Computed values

Within r²SCAN+rVV10, 4H-SnSe2 (P63mc) is found to have a distance between the nearest tin and selenium atoms of 2.71 angstrom. tetragonal Ru4Al3B2 (P4/mmm) was studied in DFT (r2SCAN), where its root mean square atomic displacement (Ru, ∥ c, 298 K) equals 0.051 angstrom, its rms displacement of Ru perpendicular to c at 298 K equals 0.055 angstrom, its root mean square atomic displacement (Al, ∥ c, 298 K) equals 0.069 angstrom, its rms displacement of Al perpendicular to c at 298 K equals 0.066 angstrom, its root mean square atomic displacement (B, ∥ c, 298 K) equals 0.065 angstrom and its rms displacement of B perpendicular to c at 298 K equals 0.073 angstrom. Within HSE06 with spin–orbit coupling, conduction electrons in tetragonal AgCuIn2Te4 (I-42m) is found to have a peak relaxation-time-normalized power factor at room temperature of 3.5 ×10¹⁰ W/(m K² s), a peak relaxation-time-normalized power factor at 600 K of 12 ×10¹⁰ W/(m K² s) and a peak relaxation-time-normalized power factor at 900 K of 24 ×10¹⁰ W/(m K² s). Within HSE06 with spin–orbit coupling, monoclinic K2Cu2ThS4 (C2/m) is found to have an intrinsic charge-carrier density (ni, 900 K) of 1.1e+15 cm^-3. Within hybrid DFT (HSE06), Ag2MnTeO6 (R3) is found to have an electronic dielectric constant of 5.10, an index of refraction of 2.26, a birefringence magnitude of 0.170, an optical reflectivity at photon energies below Eg of 0.149 and an electronic polarizability αe of 17.6 Å³ per formula unit. Within DFT (r2SCAN), tetragonal GdCoSi (P4/nmm) (remark: without LO-TO splitting) is found to have a maximum zone-center phonon frequency (no LO-TO splitting) of 370 cm⁻¹. marcasite-type FeP2 (Pnnm) (at T = 600 K) was studied in DFT (r2SCAN), where its frequency at 50% cumulative lattice thermal conductivity for 100 nm grains equals 224 cm⁻¹ and its frequency at 90% cumulative lattice thermal conductivity for 100 nm grains equals 345 cm⁻¹. Within DFT (r2SCAN), niocalite Ca7NbSi4O17F is found to have an electronic dielectric constant of 2.99, an ε_ion of 8.37, an index of refraction of 1.73, a birefringence magnitude of 0.018, an optical reflectivity at photon energies below Eg of 0.071 and an electronic polarizability αe of 37.3 Å³ per formula unit.